Computed values

| crystal | symmetry | case | method | remark | result |
|---|---|---|---|---|---|
| PbCO2Cl | C2/m | phosphorus substituting for carbon (PC), 1 out of 8 | TM | doubtful: the cell's symmetry or starting geometry may have kept it from a lower structure | maximum spin magnetic moment on a single atom 0.185 Bohr magnetons |
| Ti2MoAl5 | P4/mmm | niobium substituting for titanium (NbTi) (site 2 of 2), 1 out of 8 | HSE03 | - | near-Fermi-level density of states (DOS, window half-width ≈ 0.4 eV) 0.449 states/eV per atom |
| TiSiC2 (100) | P-4m2 | 14.3-Å-thick slab | r²SCAN | - | average nearest-neighbor distance 1.915 Å; z_max − z_min of the slab's atomic positions 12.90 Å; closest atom–atom distance 1.806 Å |
| chalcopyrite AgGaS2 | I-42d | In substituting for Ga, 10% In | HSE06 | - | a 5.783 Å; lattice parameter c 10.55 Å; ⟨d⟩ from the doped site to its 4 NNs 2.462 Å; change in average atomic volume 1.317 % |